Simulation summary

| Compound | Space group | Functional | Result |
|---|---|---|---|
| Pd4Cu3Ga | I4/mmm, tetragonal | DFT-r2SCAN | interband contribution to ε2 at 0.5 eV 38; interband contribution to ε2 at 0.75 eV 39; interband contribution to ε2 at 1 eV 37; interband contribution to ε2 at 1.25 eV 30; interband contribution to ε2 at 1.5 eV 26; interband contribution to ε2 at 2 eV 17 |
| Y5PS4 | I4/m, tetragonal | DFT-r2SCAN | interband contribution to ε2 at 3 eV 1.6; interband contribution to ε2 at 5 eV 4.9 |
| Y3Mg2Ir3Zn | Amm2, orthorhombic | DFT-r2SCAN | interband contribution to ε2 at 0.5 eV 36; interband contribution to ε2 at 0.75 eV 40; interband contribution to ε2 at 1 eV 36; interband contribution to ε2 at 1.25 eV 38; interband contribution to ε2 at 1.5 eV 34; interband contribution to ε2 at 2 eV 23 |
| Pt2AgGa2 | P4/mbm, tetragonal | DFT-r2SCAN | interband contribution to ε2 at 0.5 eV 28; interband contribution to ε2 at 0.75 eV 25; interband contribution to ε2 at 1 eV 22; interband contribution to ε2 at 1.25 eV 24; interband contribution to ε2 at 1.5 eV 22; interband contribution to ε2 at 2 eV 18 |
| Pd8ZnIn2 | C2/m | DFT-r2SCAN | interband contribution to ε2 at 0.5 eV 68; interband contribution to ε2 at 0.75 eV 41; interband contribution to ε2 at 1 eV 35; interband contribution to ε2 at 1.25 eV 27; interband contribution to ε2 at 1.5 eV 23; interband contribution to ε2 at 2 eV 17 |
| PtTeS | C2/m, monoclinic | r2SCAN+rVV10 | interband contribution to ε2 at 0.5 eV 7.6; interband contribution to ε2 at 0.75 eV 15; interband contribution to ε2 at 1 eV 21; interband contribution to ε2 at 1.25 eV 35; interband contribution to ε2 at 1.5 eV 30; interband contribution to ε2 at 2 eV 22 |
| La3Pt4Sn4 | Immm | DFT-r2SCAN | interband contribution to ε2 at 0.5 eV 56; interband contribution to ε2 at 0.75 eV 44; interband contribution to ε2 at 1 eV 26; interband contribution to ε2 at 1.25 eV 18; interband contribution to ε2 at 1.5 eV 13; interband contribution to ε2 at 2 eV 10 |
| Sc4PdZnGa2 | R-3m, rhombohedral | DFT-r2SCAN | interband contribution to ε2 at 0.5 eV 72; interband contribution to ε2 at 0.75 eV 32; interband contribution to ε2 at 1 eV 18; interband contribution to ε2 at 1.25 eV 18; interband contribution to ε2 at 1.5 eV 18; interband contribution to ε2 at 2 eV 16 |
| Cs(NH3)2Te | C2/c, monoclinic | r2SCAN+rVV10 | interband contribution to ε2 at 0.5 eV 0.00; interband contribution to ε2 at 0.75 eV 0.00; interband contribution to ε2 at 1 eV 0.00; interband contribution to ε2 at 1.25 eV 0.00; interband contribution to ε2 at 1.5 eV 0.00; interband contribution to ε2 at 2 eV 0.03 |
| Ti2Pt3Cu2 | C2/m, monoclinic | DFT-r2SCAN | interband contribution to ε2 at 3 eV 23; interband contribution to ε2 at 5 eV 9.1 |
| Rh2TaGe | Cmcm, orthorhombic | DFT-r2SCAN | interband contribution to ε2 at 0.5 eV 29; interband contribution to ε2 at 0.75 eV 25; interband contribution to ε2 at 1 eV 23; interband contribution to ε2 at 1.25 eV 23; interband contribution to ε2 at 1.5 eV 20; interband contribution to ε2 at 2 eV 21 |
| Ce2N2H | P-3m1, trigonal | DFT-r2SCAN | interband contribution to ε2 at 0.5 eV 5.6; interband contribution to ε2 at 0.75 eV 2.4; interband contribution to ε2 at 1 eV 1.0; interband contribution to ε2 at 1.25 eV 1.4; interband contribution to ε2 at 1.5 eV 0.90; interband contribution to ε2 at 2 eV 2.5 |
| SrIrAl2 | R-3m, rhombohedral | DFT-r2SCAN | interband contribution to ε2 at 3 eV 6.3; interband contribution to ε2 at 5 eV 5.5 |
| Sc4Al3Si | Pmm2 | DFT-r2SCAN | interband contribution to ε2 at 0.5 eV 55; interband contribution to ε2 at 0.75 eV 35; interband contribution to ε2 at 1 eV 21; interband contribution to ε2 at 1.25 eV 17; interband contribution to ε2 at 1.5 eV 17; interband contribution to ε2 at 2 eV 12 |
| Zr2Cu2In | P4/mbm, tetragonal | DFT-r2SCAN | interband contribution to ε2 at 3 eV 14; interband contribution to ε2 at 5 eV 10 |
| RhPtIn2 | P4/mmm, tetragonal | DFT-r2SCAN | interband contribution to ε2 at 3 eV 12; interband contribution to ε2 at 5 eV 8.7 |